First-principles data

| Crystal | Space group | System | Functional | Remark | Energy of formation [eV] |
|---|---|---|---|---|---|
| ordered Hf₀.₆Zr₀.₄S₁.₆Te₀.₄ | P3̄m1 | neutral sulfur on the tellurium site (STe), 45 atoms per supercell, pure elements as reference | r2SCAN | doubtful: it includes the strain energy of another functional's geometry | -1.30 |